Computed values

Crystal; Symmetry; Theory; Vibrational free energy (50 K) [meV/atom]; Vibrational free energy (100 K) [meV/atom]; Vibrational free energy (200 K) [meV/atom]; Vibrational free energy (298 K) [meV/atom]; Vibrational free energy (600 K) [meV/atom]; Vibrational free energy (1000 K) [meV/atom]
La3AuGeSe7; P63; r2SCAN+rVV10; 24; 18; -7; -43; -197; -461
BaCuP2O7; P-1; r2SCAN; 87; 85; 75; 59; -22; -181
CaCuMg14O16; Pmmm; r2SCAN; 71; 70; 65; 53; -19; -169
CeNbO4; C2/c; r2SCAN+U; 63; 61; 51; 32; -61; -240
rhombohedral BiI3; R-3; r2SCAN+rVV10; 10; -1; -41; -92; -294; -623
Zr2TaC2; C2/c; r2SCAN; 62; 61; 50; 32; -59; -237
Li2TaO3; C2/m; r2SCAN; 66; 65; 57; 42; -41; -206
ordered InSn0.5Si0.5P2; Fmm2; r2SCAN; 40; 36; 19; -8; -133; -356